{"formula": "Au4Zn2Sn3", "sg": "C2/m", "xc": "r2SCAN meta-GGA", "states at the Fermi level [per eV per atom]": 0.33}
{"formula": "Y4CoRh3", "sg": "P4/mmm", "xc": "r2SCAN meta-GGA", "states at the Fermi level [per eV per atom]": 0.36}
{"formula": "TiV6W", "sg": "Amm2", "xc": "r2SCAN meta-GGA", "states at the Fermi level [per eV per atom]": 1.21}
{"formula": "La4AuGeN", "sg": "Cmcm", "xc": "r2SCAN meta-GGA", "states at the Fermi level [per eV per atom]": 0.16}
{"formula": "PrMo2Si2C", "sg": "P4/mmm", "xc": "r2SCAN meta-GGA", "states at the Fermi level [per eV per atom]": 0.46}
{"formula": "In5I5Br", "sg": "C2/m", "xc": "r²SCAN+rVV10", "states at the Fermi level [per eV per atom]": 0.26}
{"formula": "NiPtCuGa", "sg": "F-43m", "xc": "r2SCAN meta-GGA", "states at the Fermi level [per eV per atom]": 0.52}
{"formula": "Zr2Ru5B4", "sg": "Pbam", "xc": "r2SCAN meta-GGA", "states at the Fermi level [per eV per atom]": 0.36}